Computed values

crystal	symmetry	system	functional	remark	result
bare Pt(111) surface	-	Si atom (bonded to 3 C and Cl) of intact adsorbed SiMe3Cl, adsorbed at an areal density of 0.94/nm²	r2SCAN on r2SCAN+rVV10 geometries	at best metastable, as a reacted form is lower	Bader charge on Si in the ground state 2.79 e; q$_{Bader}$(Si) with the core hole (hole charge included) 1.87 e; increase in the adsorbate's Bader electron population with the core hole (an overestimate of the charge transfer) 0.38
O adsorbed on Ru(0001)	-	least strongly bound atom of the O adlayer (10.5 nm⁻², 6 per cell), lowest-energy site, other adatoms remaining on the surface	rev-vdW-DF2	-	O z-coordinate relative to the top atoms of the clean slab (positive towards vacuum) 1.48 Å; shortest d(O–Ru) 2.04 Å; distance from O to its nearest O neighbor in the adlayer 3.12 Å; Bader charge on O -0.75 e
Mg adatom on Au(100)	-	-	transition-state theory on PBEsol with r2SCAN+rVV10's prefactor	the same calculation in r2SCAN+rVV10 missed its lab check on barriers; the prefactor is assumed, and may be tenfold off	single-path rate of place exchange between adatom and surface atom at 25 °C 3.9e+06 s⁻¹; single-path rate of place exchange between adatom and surface atom at 100 °C 6.8e+07 s⁻¹; single-path rate of place exchange between adatom and surface atom at 250 °C 1.8e+09 s⁻¹; single-path rate of place exchange between adatom and surface atom at 400 °C 1.1e+10 s⁻¹
In-Ga-O in the amorphous phase (In:Ga at. ratio 1:2)	-	O atom (neighbours Ga at 1.79 Å (which has 4 O), Ga at 1.87 Å (4 O), Ga at 2.08 Å (5 O)), undefected host, quenched structure no. 4, broadening width 1 eV, energies corrected to reproduce the experimental peak in ZnO	r2SCAN with a full core hole	such values missed their lab check; a learned potential made the glass	rising-edge energy at 0.25 Mb in the O K-edge absorption spectrum 532.58 eV; intensity-weighted mean energy of the O K-edge absorption (528–548 eV) 539.10 eV; E$_{peak}$ (O K-edge XAS, peak 1 of 4) 536.1 eV; position of the 2nd of 4 oxygen K-edge absorption peaks 539.5 eV; oxygen K-edge NEXAFS peak position (3rd peak out of 4) 544.3 eV; photon energy of the 4th of 4 absorption maxima at the oxygen K edge 547.2 eV
ZnF$_{2}$(101)	-	reaction Zn(CH3)* + F* + Al(CH3)3(g) → Zn(CH3)2* + AlF(CH3)2(g) at a top Zn atom (originally bonded to 5 F), 1.32 nm^2 surface supercell	HSE06-D3(BJ)//r2SCAN+rVV10	not checked against measurements; a state may be metastable	energy change on ligand uptake 0.02 eV
In-Zn-O in the amorphous phase (In:Zn at. ratio 1:1)	-	O atom (bonded to 3 In and 1 Zn; 2.45 Å from the defect) at interstitial H (charge -1; as H on metal; nearest metals Zn at 1.6 Å, Zn at 1.7 Å, In at 3.3 Å, Zn at 3.5 Å and In at 3.6 Å)	r2SCAN	such values missed their lab check; a learned potential made the glass; usually not the lowest form at this charge	C_Q(¹⁷O) 1.39 MHz; quadrupolar asymmetry parameter η$_{Q}$ 0.29
intact N$_{2}$ molecule in the interstitial space of amorphous In–Ga–Zn oxide (In/Ga/Zn = 2/1/1)	-	averaged over sites neighbouring voids	HSE06 + transition-state theory with r2SCAN prefactors	a learned potential made the glass; not checked against measurements; a lower hop is often missed; one hop doesn't show how mobile it is	log10 of the hop frequency (s⁻¹) of N$_{2}$ over its lowest migration barrier at 100 °C, q = 0 -12.9; log10 of the hop frequency (s⁻¹) of N$_{2}$ over its lowest migration barrier at 250 °C, q = 0 -5.8; log10 of the hop frequency (s⁻¹) of N$_{2}$ over its lowest migration barrier at 400 °C, q = 0 -1.9
porous OSG (SiCOH) network of composition Si$_{27}$C$_{18}$O$_{45}$H$_{54}$ with three Si atoms for every two methyl groups	-	reaction Si-CH3 + CH3OH → Si-OCH3 + CH4 of one molecule with one Si-CH3 bond, product state for one representative 1.83 Å Si–C bond, attacked Si initially coordinated by 3 O and 1 C, leaving C by 3 H and 1 Si at 110°, 110° and 112° to that bond	r2SCAN+rVV10	the glass is a bond-switching model	attacked-Si Bader charge 3.26 e; QTAIM charge of the molecule's O atom -1.39 e
α-quartz GeO$_{2}$	-	substitutional silicon impurity at the germanium site next to a substitutional fluorine impurity at the oxygen site, charge +1, C1 symmetry, local vibrational mode: the 6th highest of 9, in a phonon gap	r2SCAN	-	fractional contribution of the defect's fluorine atom to the kinetic energy of the mode 0.06; KE(O)/KE(mode) for O at 1.62 Å from defect Si (3rd highest ratio of 3 such atoms) 0.05
Ni$_{2}$Si	Pnma, #62	substitutional palladium impurity at the silicon site	PBEsol on r2SCAN geometries	not checked against measurements	solution energy of Pd relative to bulk Pd and bulk Si 2.04 eV
gas-phase dissociative electron attachment e⁻ + SbH(iPr)2 → SbH(iPr) + iPr⁻	-	-	r2SCAN-D4//ωB97X-D3(BJ)	not checked against measurements	thermochemical threshold E$_{th}$(0 K) 2.34 eV
SnF$_{4}$(001)	-	reaction Sn(OCH3)2* + F* + CH3OH(g) → Sn(OCH3)3* + HF(g) at a top Sn atom (originally bonded to 6 F), 1.65 nm^2 surface supercell	ωB97M-V//r2SCAN+rVV10	not checked against measurements	energy change on ligand uptake 0.15 eV
hydroxylated w-ZnO(0001) with a bridging OH coverage of 5.6 nm⁻²	-	N atom (in C4H13N2Si; bonded to 2 C and Si; one of 2 alike) of the adsorbed product of the step O-H* + SiH(NMe2)3 → O-SiH(NMe2)2* + HNMe2, adsorbed at an areal density of 0.92/nm²	r2SCAN ΔSCF on r2SCAN+rVV10 geometries	not checked against measurements; the slab has an unscreened polarization field; the product may have lower forms	shift in nitrogen 1s binding energy from that of nitrogen bonded to 2 C and Si in tris(dimethylamino)silane vapour -1.46 eV; N 1s BE shift (initial-state only, vs. N bound to 2 C and Si in (Me2N)3SiH gas) -0.41 eV; relaxation contribution to the N 1s BE shift relative to N bonded to 2 C and Si in the free SiH(NMe2)3 molecule -1.05 eV
MFM capacitor at V = 0 (film: Pca21 ZrO$_{2}$ (001), both electrodes: TiN (111) with Ti termination)	-	8 cation planes thick, rock-salt TiN strained to fit the film, abrupt single-domain model, polarization counted from cubic fluorite, with 1 O removed for each outermost cation at its top interface	LDA on r2SCAN+rVV10 geometries	not checked against measurements; a band edge is near the Fermi level in r2SCAN+rVV10, so carriers may spill into the film; electrons in the film probably pin an interface's barrier	ferroelectric modulation of the two-interface mean electron barrier (P↑ minus P↓) -0.14 eV
V_O carrying 2 extra H atoms near the interface of HfO$_{2}$/SiO$_{2}$ on a Si$_{0.75}$Ge$_{0.25}$(001) substrate strained to Si	-	1.3 Å inside the amorphous SiO$_{2}$ layer, measured from interface 1 with the upper (001) face of Si$_{0.75}$Ge$_{0.25}$	r2SCAN	one site in one model; one charge is only metastable; the same calculation in HSE06 missed its lab check	ε(+2/0) − E$_{VBM}$, Si$_{0.75}$Ge$_{0.25}$ -1.35 eV
MoSi$_{2}$	I4/mmm, #139	rhenium diffusion via vacancies, on the Mo sublattice, in a pair with one Mo vacancy	optB86b-vdW on r2SCAN geometries	the same calculation in r2SCAN missed its lab check; may not be converged with the cell's size; a structure wasn't relaxed in its final electronic state; an upper bound	activation energy of diffusion at a fixed vacancy concentration 5.89 eV
reactant complex of the gas-phase reaction Ti(N(CH3)2)4 + SiH3NHSiH3 → Ti(N(SiH3)2)(N(CH3)2)3 + HN(CH3)2	-	singlet; second reactant: a molecular model of an imide bridge; surface modeled: silicon nitride	ωB97X-D3(BJ)	-	Ti–N distance (bond broken in the reaction) 1.93 Å; Ti-N MBO (bond broken on reaction) 0.81; H–N distance (bond broken in the reaction) 1.02 Å; H-N MBO (bond broken on reaction) 0.85; separation of the titanium and nitrogen atoms between which the reaction forms a bond 3.85 Å; bond order (Mayer) of the Ti–N bond formed on going from reactants to products 0.00
hydroxylated monoclinic ZrO$_{2}$ ($\bar{1}$11) facet with 4.5 μ-OH groups per nm²	-	surface O atom (bonded to 3 Zr, and to Ta of the adsorbate; 0.9 Å below the adsorbate-free surface's top heavy atom) beside the adsorbed product of the step O-H* + Ta(NtBu)(NEt2)3 → O-Ta(NtBu)(NEt2)2* + HNEt2, adsorbed at an areal density of 0.75/nm²	PBEsol ΔSCF on r2SCAN+rVV10 geometries	its lab check passed, but had no case like this; the product may have lower forms	binding energy E$_{b}$ of the oxygen 1s level with respect to the vacuum level of the surface without adsorbates (calibrated to one measured line) 534.77 eV; XPS chemical shift of O 1s from the substrate component -0.06 eV
Nb self-diffusion along the Σ5 (310)[001] symmetric tilt grain boundary in bcc Nb	-	-	PBEsol	the same calculation in r2SCAN missed its lab check	Nb vacancy formation energy 1.49 eV; energy required to form a Nb self-interstitial 0.37 eV
4H-SiC	-	substitutional sulfur impurity at the carbon site next to a substitutional nitrogen impurity at the carbon site, minimum-energy configuration at every charge state	r2SCAN	the pair may not be bound; not checked against measurements	relaxation volume of the defect with charge +2, electron chemical potential at the VBM 8.0 Å³; relaxation volume of the defect with charge +2, electron chemical potential at the CBM 8.7 Å³; gradient of formation energy against tensile biaxial strain, (001) plane, charge +2, p-type limit (E$_{F}$ at VBM) -279 meV/%; lowest slope of formation energy vs. tensile strain among defect orientations, uniaxial stress along [100], charge +2, Fermi level at the valence band maximum -123 meV/%; max. dE_f/dε over orientations (uniaxial stress ∥ [100], tensile ε > 0, q = +2, E$_{F}$ = E$_{VBM}$) -104 meV/%
H_i near the amorphous-SiO$_{2}$/β-Ga$_{2}$O$_{3}$($\bar{2}$01) heterointerface	-	0.1 Å into the β-Ga2O3 from interface 2, bonded to 1 O at charge +1, bonded to 1 Ga at charge -1	r2SCAN	one site in one model; shallow levels aren't counted	stable charge across the gap of β-Ga2O3 1 e
α-cristobalite SiO2(101) with 4.9 single silanols per nm²	-	reaction O-SiH2(NEt2)* + H2 → O-SiH3* + HNEt2 (co-reactant's ligand exchange; following O-H* + SiH2(NEt2)2 → O-SiH2(NEt2)* + HNEt2; the grafted Si is bonded to one O of the surface), 1.63 nm² cell	r2SCAN+rVV10	not checked against measurements	reactant adsorption energy (negative if bound) -0.05 eV; energy of the separated products relative to the separated reactants 0.96 eV; reaction energy from isolated reactants to adsorbed products (before desorption) 0.37 eV; E$_{des}$ of the gas-phase product 0.58 eV
Ga-Zn-O in the amorphous phase (Ga:Zn at. ratio 1:1)	-	O atom (bonded to 3 Ga at 1.83 to 2.03 Å), melt-quench model no. 3, without defects	LAK on r2SCAN geometries	such values missed their lab check; a learned potential made the glass	C_Q(¹⁷O) 4.60 MHz
wurtzite GaN alloyed with In at 8.33% of the cation sites	-	film orientation (0001), -3% biaxial strain, single quasi-random Ga$_{44}$In$_{4}$N$_{48}$ supercell, lowest unconstrained path located for switching 48 formula units	HSE06 on r2SCAN+rVV10 geometries	not checked against measurements	transition-state energy for polarization switching, relative to the initial polar state 123.2 meV per formula unit
a single Zr adatom on Cu(110)	-	-	RPBE	the same calculation in r2SCAN+rVV10 missed its lab check on metal adatoms; the adatom is metastable, as it's lower once it enters or rearranges the surface	energy of adsorption from the free atom (negative for stable adsorption) -4.412 eV
amorphous In2O3	-	O atom (bonded to 4 In; 3.28 Å from the defect) at interstitial H (charge +1; as a hydroxyl; nearest metals In at 2.4 Å, In at 2.6 Å, In at 2.7 Å, In at 2.9 Å and In at 3.0 Å)	LAK on r2SCAN geometries	such values missed their lab check; a learned potential made the glass	C_Q(¹⁷O) 2.96 MHz
monoclinic (P21/c) ZrO2 with Ti on 12.5% of the cation sites	-	clamped to the polar phase's (111) plane at +2% biaxial strain, in its own lowest orientation, one quasi-random Zr28Ti4O64 cell	HSE06 on r2SCAN+rVV10 geometries	not checked against measurements; the polar phase is strongly distorted	energy of the highest filled state with respect to the polar Pca2_1 film's, with the anions as the alignment reference -0.05 eV; ΔE$_{CBM}$ vs polar Pca21 film (anion alignment) -0.06 eV
an O vacancy with added Cl near the interface of Al2SiO5 on GaN(0001)	-	0.8 Å into the amorphous Al2SiO5 from interface 1, the Ga face, (0001), of GaN against Al2SiO5	HSE06	one site in one model; not checked against measurements	chlorine binding energy (positive when bound, relative to the free atom) for a charge-conserving reaction at q = +1 3.50 eV; E$_{b}$ vs. free Cl atom (E$_{F}$ = E$_{c}$ of GaN, > 0 if bound) 3.02 eV
layer of atomically adsorbed O on the Si-terminated PtSi(011) face	-	lattice parameters b < a < c, 5.1 O atoms per nm²	r2SCAN+rVV10 on rescaled rev-vdW-DF2 geometries	the same calculation in rev-vdW-DF2 missed its lab check on pure metals; the layer reconstructs the surface, and other reconstructions may be lower	average adsorption energy per O atom relative to H$_{2}$O(g) − H$_{2}$(g), negative if exothermic -1.24 eV
bare (110)-oriented InAs substrate	-	etch step *AsH + HF(g) → F (on 1 In) + *AsH-H (HF splitting its H-F bond; once the site has reacted with 1 HF), supercell cross-section 1.57 nm²	rev-vdW-DF2//r2SCAN+rVV10	not checked against measurements; the product is barely a minimum	reaction energy from separated reactants to product 0.06 eV
bare Mo(110) surface	-	Ni atom (bonded to 3 C, and to 4 Mo of the surface) of intact adsorbed NiCp2, adsorbed at an areal density of 0.89/nm²	r2SCAN ΔSCF on r2SCAN+rVV10 geometries	its lab check passed, but had no case like this; partly dissociated, with a bond stretched by over 18%; its calibration, in a metal, may not carry over; at best metastable, as a reacted form is lower; less sure for a transition metal in a compound	Ni 2p3/2 binding energy (referenced to the Fermi level, calibrated to one measured line) 852.76 eV
amorphous MgSiO3	-	reaction Si-O + H2 → Si-H + H-O of one molecule with one Si-O bond, at one 1.63 Å bond picked as typical, with the attacked Si bonded to 4 O, and the leaving O to 1 Si and 2 Mg at angles of 117° and 125° to the bond	rev-vdW-DF2 on r2SCAN+rVV10 geometries	not checked against measurements; a learned potential made the glass; the search is unsure in glasses with a metal	E(pre-reaction complex) − E(empty glass) − E(free molecule) 0.48 eV